DFT results

Compound	Space group	Case	Functional	Remark	Result
YLaO2Te	I4mm	(100) facet, t_film = 4.0 Å	r²SCAN+rVV10	-	specific surface energy 0.94 J/m2
Ge2SSe	P3m1	arsenic-on-sulfur substitution (site 1 of 3), substitution level 1/12	PBEsol	-	unit cell dimension a 3.826 Å; lattice parameter c 19.45 Å; average nearest-neighbor distance at the 6-coordinate dopant site 2.683 Å; atomic volume change ΔΩ/Ω0 -0.319 %
W2ReS5Se	Cm	-	r²SCAN+D3(BJ)	-	DOS near EF (about ±0.2 eV) 0.387 states/eV per atom
alpha-strontium cyanamide	-	lead-on-strontium substitution, substitution level 1/8	HSE06	-	substitution energy 4.17 eV
NiCo2Si3	-	film, in (11-20) orientation,, film thickness ~8 Å, {110}-oriented with respect to the parent cubic axes, Pd in place of the outermost Co	HSE03+SOC	-	computed E_gap 0.00 eV
Ba3SrTa2O9	P-3m1	Y substituting for Ta, 1 in 4	PBEsol	-	net spin magnetic moment per cell 1.988 μ_B; maximum atom-resolved spin moment 0.547 μ_B
CuInAl4O8	F-43m	neutral F interstitial, 28-atom cell	PBEsol	-	net spin magnetic moment per cell 1 μ_B; maximum atom-resolved spin moment 0.476 μ_B
MgZn2Se3	I-4m2	(100) surface, 4.0 Å film	HSE06	-	conduction band minimum below the vacuum level 3.10 eV
MoNi8	I4/mmm	(100) surface, 11.2 Å film	AM05	doubtful: it includes the strain energy of another functional's geometry	specific surface energy 3.02 J/m2
Ga2In2IrSr	Pmma	-	PBEsol	-	wavenumber of the lowest-lying optical phonon at the Brillouin zone centre (negative if imaginary) 65.65 cm⁻¹
GaRh2V	P4/mmm	neutral antisite gallium on the rhodium sublattice, supercell size: 32 atoms	HSE12s	-	DOS near EF (about ±0.4 eV) 0.372 states/eV per atom
Sn3Zr5P	P63/mcm	-	r²SCAN+SOC	-	DOS near EF (about ±0.4 eV) 0.489 states/eV per atom
MoSeTe	Imm2	S substituting for Se (site 2 of 2), 1 in 8	r²SCAN+rVV10	-	substitution energy -0.44 eV
Rb2GeClBr3	Immm	-	PBEsol	-	directionally averaged hole effective mass (harmonic mean) 0.144 mₑ; isotropic shear modulus μ (Hill approximation) 8.52 GPa; modulus of elasticity (Hill average) 22.32 GPa; Poisson's ratio from the Hill-averaged bulk and shear moduli 0.310; longitudinal wave velocity of the polycrystalline aggregate 2.921 km s⁻¹; polycrystalline transverse sound velocity 1.532 km s⁻¹
CrMgRb2H6	P-3m1	-	PBEsol	-	volume 15.6 A^3/atom
CaCu2GeSe4	I-42m	(100) surface, 15.2 Å film	WC	-	computed E_gap 0.79 eV
Pt3SnS8	-	neutral antisite tin on the platinum sublattice (site 1 of 2) in a sheet, supercell size: 36 atoms	PBEsol	-	conduction band minimum below the vacuum level 4.66 eV
Sn2Ge3	Cm	-	r²SCAN	-	unit cell dimension a 7.365 Å; b lattice parameter 21.46 Å; lattice parameter c 4.253 Å
Al5Ir	I4/mcm	neutral iridium vacancy, Al-rich limit, 48-atom supercell	HSE06	doubtful: it includes the strain energy of another functional's geometry	formation enthalpy 1.56 eV
InCuAuHf	F-43m	(110) facet, t_film = 9.2 Å	r²SCAN	-	specific surface energy 1.30 J/m2
CuMgP	F-43m	(110) facet, t_film = 10.2 Å	TASK	-	ionization energy 3.52 eV
HoKS2	R-3m	(11-20) facet, t_film = 4.0 Å	HSE06	not the ground state	computed E_gap 3.91 eV
In4Ni2MgCa	Amm2	(010) facet, t_film = 8.4 Å	N12	-	work function 3.50 eV
Zr3Fe2Si4	C2/m	-	PBEsol+DMFT	-	maximum long-time d-shell magnetic moment in the paramagnetic phase 0.280 μ_B; largest instantaneous d-electron local moment 1.700 μ_B; mass enhancement m*/m 1.244
Ba2Li4AsP3	Amm2	-	PET-OMAD-S (machine-learned potential)	-	bulk modulus B0 43 GPa
ZrTa5Mo6	C2/m	neutral Zr-on-Mo antisite (14-fold site), 24-atom cell	PBEsol	doubtful: it relaxed to a cell whose proportions differ from the given one's by over 8%	DOS near EF (about ±0.4 eV) 0.905 states/eV per atom
Ag2NaCl3	I4/mmm	(001) facet, t_film = 16.4 Å	HISS	-	ionization energy 7.01 eV
chalcopyrite zinc tin arsenide	I-42d	selenium-on-zinc substitution, substitution level 1/10	HSE06	doubtful: it includes the strain energy of another functional's geometry	substitution energy 2.74 eV
CdK2CsF5	Immm	-	PET-MAD-S 1.6 (machine-learned potential)	without LO-TO splitting	highest phonon wavenumber at q = 0 (without LO–TO splitting) 461 cm⁻¹
Al5N3O3	Pmm2	fluorine-on-oxygen substitution (2-fold site), substitution level 1/12	PBEsol	-	substitution energy 1.37 eV
Ag2Pd2Sr7	Imm2	neutral silver vacancy (7-fold site), 33-atom supercell, elemental reference states	r²SCAN+SOC	doubtful: it includes the strain energy of another functional's geometry	formation enthalpy 0.50 eV
InTiY2N	P4/mmm	-	LDA	-	DOS near EF (about ±0.4 eV) 0.797 states/eV per atom; near-EF spin polarization 9.23 %; maximum atom-resolved spin moment 0.588 μ_B